| formula | space group | case | method | result |
|---|---|---|---|---|
| SrLaTi$_2$O$_6$ | Pmn2$_1$ | nitrogen at the oxygen position ($\mathrm{N_{O}}$) (site 3 of 4), site fraction 1/24 | SCAN+rVV10 | density of states within about 0.4 eV of the Fermi energy 0.253 states/eV per atom |
| Al4NAs3 | C2 | neutral As vacancy (site 1 of 2), 48-atom cell | LDA | density of states within about 0.4 eV of the Fermi energy 0.093 states/eV per atom |
| MgHf$_3$N$_4$ | Pm$\bar{3}$m | neutral nitrogen-site vacancy ($\mathrm{V_{N}}$) (next to 4 Hf and 2 Mg), 32-atom supercell | HSE06 | density of states within about 0.4 eV of the Fermi energy 0.153 states/eV per atom |
| TaMoN | P4/nmm | antimony at the tantalum position ($\mathrm{Sb_{Ta}}$), site fraction 1/8 | r2SCAN+SOC | density of states within about 0.4 eV of the Fermi energy 0.268 states/eV per atom |
| Mn2FeB2 | P4/mbm | - | PBEsol | density of states within about 0.4 eV of the Fermi energy 0.824 states/eV per atom; spin polarisation of the electronic states near the Fermi level 14.26 %; largest on-site spin moment 1.538 Bohr magnetons |
| Sc2IrCo3 | R-3m | neutral Sc vacancy, 24-atom cell | r2SCAN | density of states within about 0.4 eV of the Fermi energy 0.804 states/eV per atom; spin polarisation of the electronic states near the Fermi level -47.11 %; net magnetic moment of the simulation cell (spin only) 17.06 Bohr magnetons; largest on-site spin moment 1.820 Bohr magnetons |
| A15 Nb$_3$Si | Pm$\bar{3}$n | - | rVV10 | density of states within about 0.4 eV of the Fermi energy 1.128 states/eV per atom |
| Rh$_4$PdAl$_5$ | P4/mmm | neutral palladium-site vacancy ($\mathrm{V_{Pd}}$), 40-atom supercell | rev-vdW-DF2 | density of states within about 0.4 eV of the Fermi energy 0.302 states/eV per atom |